First-principles data

Task: estimate the r2SCAN result for Au on C's site in 4H-SiC (space group P63mc) (on the 2b site with 4 Si neighbours at a mean 1.88 Å) (remark: this charge state isn't settled).
Answer: nearest-neighbour distance dNN of Au (neighbour: Si), charge +1 2.23 Å, Au dopant offset from the lattice site at q = +1 0.18 Å, nearest-neighbour distance dNN of Au (neighbour: Si), charge -1 2.21 Å and Au dopant offset from the lattice site at q = -1 0.11 Å

Q: What does one-shot HSE06 on r2SCAN+rVV10 orbitals and geometries give for the 6-cation-layer brookite TiO2(001) slab in vacuum (1 adsorbed NH3 per face per 50 Å² surface unit cell, indices based on a 9.2 × 5.4 × 5.1 Å unit cell) (remark: this method missed its lab check; sensitive to the arrangement of H; the k-mesh can miss a band edge)?
A: The bulk-referenced ionization potential (average of the two surfaces) is 7.08 eV.

Q: What does PBEsol give for the bcc Mo(110)/fcc Al(111) interface (listed from the bottom up, strained by up to 1.7%, each crystal's close-packed rows turned from the last one's by 12°) (remark: the same calculation in r2SCAN missed its lab check; an idealized interface)?
A: The Wa for Al over Mo is 4.00 J m-2.

Task: estimate the r2SCAN+rVV10 result for w-ZnO:Ca with Ca at 25% of cation sites ((0001) film, 0% epitaxial strain, one Zn36Ca12O48 SQS supercell).
Answer: mean in-plane Born effective charge of Zn (plane normal to c) 2.05 e, average Born effective charge of Zn, ∥ c 2.05 e, mean in-plane Born effective charge of Ca (plane normal to c) 2.25 e, average Born effective charge of Ca, ∥ c 2.35 e, mean in-plane Born effective charge of O (plane normal to c) -2.10 e and average Born effective charge of O, ∥ c -2.13 e

Task: estimate the transition-state theory on r2SCAN+rVV10 result for N,N-dimethylaniline adsorbed on clean TiN (100) facet (lateral cell area: 1.16 nm²) (remark: not checked against measurements).
Answer: Arrhenius activation energy of molecular desorption at 250 °C 1.34 eV, log10 of the frequency factor for molecular desorption in s⁻¹ at 250 °C 18.6, log10 of the first-order rate constant for molecular desorption in s⁻¹ at 150 °C 2.5, log10 of the first-order rate constant for molecular desorption in s⁻¹ at 250 °C 5.6, log10 of the first-order rate constant for molecular desorption in s⁻¹ at 350 °C 7.7 and log10 of the first-order rate constant for molecular desorption in s⁻¹ at 450 °C 9.1

Q: What does optB88-vdW//rev-vdW-DF2 give for the reaction CH3CH* → CH2CH* + H* on Cu(111) (remark: the same calculation in rev-vdW-DF2 missed its lab check)?
A: The activation energy from the adsorbed reactant is 0.89 eV.

Task: estimate the rev-vdW-DF2 result for Al(CH3CH(CH2)CH3)2/RuAl(100) (Al-terminated).
Answer: minimum bond length from adsorbed-species aluminum to surface ruthenium 2.49 Å, nearest-neighbour distance from adsorbate Al to surface Al 2.58 Å, minimum bond length from adsorbed-species carbon to surface aluminum 2.37 Å, longest Al–C bond in the adsorbed species 2.13 Å and longest C-C bond length in the adsorbate 1.54 Å

Q: What does PBEsol on rescaled r2SCAN geometries give for a substrate-free layer, 0.23 nm thick, parallel to the (111) plane of aluminum (space group Fm-3m) (1-atomic-layer slab, [1-21] transport direction, 300 K) (remark: not checked against measurements)?
A: The width-normalized ballistic conductance is 6.56 G₀/nm, the ballistic conductance per unit cross-sectional area is 2.19 ×10¹⁵ S/m², the ballistic conductance per unit area relative to bulk is 1.46 and the σ/σ_bulk in the constant relaxation time approximation with τ = τ_bulk is 1.33.

Task: estimate the PBE0-D3(BJ)/SMD//B3LYP-D4 result for the aqueous cleavage of the B-O bond of B(OH)2-OSi(OH)3 (a cluster model of borosilicate glass) by water (helped by HF) (3 further explicit waters, etchant at 1 mol/L, associative path) (remark: this method missed its lab check).
Answer: ΔG‡(25 °C, largest rise from reactants or any earlier minimum) 52.6 kJ/mol and log10 of the per-bond transition state theory rate in s⁻¹ at 25 °C in 1 M etchant 3.6

Task: estimate the rev-vdW-DF2 result for the surface reaction CF2C(O)CC(CF3)O_ads → CF3C(O)CCO_ads + CF2_ads over Ir(211) (remark: not checked against measurements).
Answer: ΔE_rxn (species adsorbed separately) -0.78 eV

Q: What does HSE06-D3(BJ)//r2SCAN+rVV10 give for the reaction GaH(g) + H* → GaH2* (insertion in a surface bond) at a surface Al atom on H-covered AlN(0001) (H on three top atoms in four, 1.00 nm² cell) (remark: not checked against measurements)?
A: The activation energy from the adsorbed state is 1.38 eV, the transition-state energy relative to the separated reactants is -1.59 eV and the Ea,rev is 1.38 eV.

Q: What does PBEsol + Boltzmann transport give for L12 scandium trialuminide (remark: the same calculation in r2SCAN missed its lab check)?
A: The phonon-limited electron mean free path at 295 K, calculated as ρλ divided by the phonon-limited resistivity is 21.1 nm and the current-weighted average mean free path of electrons at 295 K is 22.8 nm.

Task: estimate the B2GP-PLYP-D3(BJ)//ωB97X-D3(BJ) result for the gas-phase dissociative ionization e⁻ + Si(NMe2)(OMe)3 → Si(OMe)3⁺ + NMe2 + 2 e⁻ (remark: not checked against measurements).
Answer: thermochemical threshold Eth(0 K) 10.34 eV

Task: estimate the r2SCAN ΔSCF on r2SCAN+rVV10 geometries result for a surface O atom (bonded to Si, and to Hf of the adsorbate; 0.3 Å below the adsorbate-free surface's top heavy atom) beside the adsorbed product of the step O-HfCl3* + NH3 → O-HfCl2(NH2)* + HCl (earlier: HfCl4 binds at O-H and loses Cl as HCl) on α-cristobalite SiO2(101) with 4.9 single silanols per nm² (coverage 0.61 per nm²) (remark: its lab check passed, but had no case like this; the product may have lower forms).
Answer: O 1s core-level binding energy (CLBE, from the surface's pre-adsorption vacuum level, aligned to one measured peak) 537.17 eV, EB(O 1s) − EB(substrate O 1s) -0.80 eV, O 1s initial-state shift vs. the substrate line -0.19 eV and relaxation contribution to the O 1s chemical shift with respect to the substrate peak -0.61 eV

Q: What does r2SCAN give for an O atom (bonded to 1 In and 2 Zn; 1.72 Å from the defect) at interstitial H (charge +1; as a hydroxyl; nearest metals In at 2.5 Å, In at 2.7 Å, In at 2.7 Å, Zn at 2.8 Å and Zn at 3.0 Å) in a-In–Ga–Zn–O with cation ratio In:Ga:Zn = 5:1:6 (remark: not checked against measurements; a learned potential made the glass; without the cell's charged background, about 0.2 eV higher per unit of positive charge; with the core hole its sign may differ)?
A: The O 1s binding energy shift in the initial-state approximation, relative to the O mean in the pristine film is 0.04 eV and the initial-state contribution to the O 1s binding energy shift, referenced to the same atom with no defect present is 0.21 eV.

Q: What does ωB97M-V//ωB97X-D3(BJ) give for the gas-phase reaction CoCp(CO) + C6H5OH → CoH(OC6H5)Cp(CO) (second reactant: a molecular model of a phenolic hydroxyl; surface modeled: an oxidised carbon mask, or a resist) (remark: not checked against measurements)?
A: The ΔH‡ (298 K, triplet path, vs. separated reactants) is 119.9 kJ/mol.

Q: What does r2SCAN with spin–orbit coupling give for La3Pd4 intermetallic (space group R-3) (DFT-r2SCAN optimised crystal structure)?
A: The average carrier speed at the Fermi level is 3.23 ×10⁵ m/s.

Q: What does B2GP-PLYP-D3(BJ)//ωB97X-D3(BJ) give for the gas-phase dissociative ionization e⁻ + MoCpH(CO)3 → MoCp(CO)3 + H⁺ + 2 e⁻ (remark: not checked against measurements)?
A: The thermochemical threshold Eth(0 K) is 16.39 eV.

Q: What does r2SCAN give for carbon substituting for silicon paired with a hydrogen interstitial (C_Si–H_i) in zinc blende SiGe (alloy with ordered site occupancies, energetically preferred defect structure taken separately for each charge) (remark: not checked against measurements)?
A: The P_min (q = 0), lowest principal value of the elastic dipole tensor Pij (P > 0 for expansion) is -8.8 eV, the intermediate principal elastic dipole component, charge 0 (sign convention: positive = expansive) is -8.8 eV and the largest principal value of the elastic dipole tensor in charge state 0 (positive for lattice expansion) is 5.9 eV.

Q: What does PBE0-D3(BJ)//ωB97X-D3(BJ) give for the gas-phase ion-pair formation e⁻ + Ti(NH2)3(NMe2) → Ti(NH2)2(NMe2)⁺ + NH2⁻ + e⁻ (remark: not checked against measurements)?
A: The thermochemical threshold Eth(0 K) is 9.06 eV.

Task: estimate the optB88-vdW on rev-vdW-DF2 geometries result for an ordered monolayer of the amine C12H27N (R-NH2 → RNH2*, R = dodecyl) on pristine m-HfO2(001) (3.79 × 10¹⁴ molecules/cm², 1 per cell) (remark: not checked against measurements).
Answer: reaction energy per molecule relative to the uncoated surface and gas-phase molecules (negative = favorable) -2.98 eV

Q: What does rev-vdW-DF2 give for parallel-stacked bilayer InSe in the AbbA BccB configuration (εxx = εyy = +2%, atomic planes listed from the bottom, A/B/C for anions and a/b/c for cations) (remark: not checked against measurements)?
A: The valence band edge Ev relative to the vacuum above the top surface is -5.761 eV and the E_CBM w.r.t. the vacuum above the top surface is -5.106 eV.

Task: estimate the r2SCAN+rVV10 on rescaled rev-vdW-DF2 geometries result for Mo substituting for one Ti atom at a depth of 1.8 Å in Si-terminated C54 TiSi2(111) (lattice constants ordered a < b < c) (remark: the same calculation in rev-vdW-DF2 missed its lab check on pure metals; the clean surface is partly reconstructed).
Answer: substitutional energy of Mo at the Ti site (μ_Mo and μ_Ti from the pure solids) 0.80 eV and E_segr from a like site at 4.7 Å depth to this site (negative if exothermic) 0.43 eV

Task: estimate the r2SCAN+rVV10 result for an unsupported 3-cation-layer ZrO2 (111) slab cleaved from the monoclinic P21/c phase (2 F in place of one O, substitution density 4 per 49 Å² on each surface) (remark: not checked against measurements).
Answer: (d_1,2 − d_bulk)/d_bulk for cation planes numbered from the surface (mean over both sides of the slab) 0.4 %